compound	space group	functional	remark	highest zone-center phonon [cm⁻¹]
Hg2PoTe	P4/mmm	HSE06	without LO-TO splitting	100